{"formula": "Zn3O(SO4)2", "sg": "C2/c", "case": "(001) surface", "xc": "r2SCAN+rVV10", "surface energy [J/m2]": 0.72}
{"formula": "rhombohedral LaMg6Y", "sg": "R-3m, rhombohedral", "case": "(01-18) facet", "xc": "r²SCAN", "remark": "on (01−18), nearest to Mg", "r2SCAN final-state (FS) energy of H2 split into neighbouring adsorbates [eV]": -1.26}
{"formula": "orthorhombic Ba2CoCu2DyO7", "sg": "Pmmm, orthorhombic", "xc": "r²SCAN", "V/N [Å^3/atom]": 13.3}
{"formula": "rhombohedral O56TaV15Zr8", "sg": "R3, rhombohedral", "xc": "r²SCAN", "formation energy [eV atom⁻¹]": -2.91}
{"formula": "TiSnO4", "sg": "P-421m", "case": "(110) surface", "xc": "r2SCAN+rVV10", "surface energy [J/m2]": 1.08}
{"formula": "orthorhombic Ba2GaInO5", "sg": "Imma, orthorhombic", "case": "(011) facet", "xc": "r²SCAN", "ionization energy [eV]": 3.96}
{"formula": "Ag2BeSiTe4", "sg": "I-4", "xc": "r2SCAN+rVV10", "relative area of the {001} form in the equilibrium morphology [%]": 0.5}
{"formula": "monoclinic CuPd6Te", "sg": "C2/m, monoclinic", "case": "(112) facet", "xc": "r²SCAN", "work function φ [eV]": 4.88}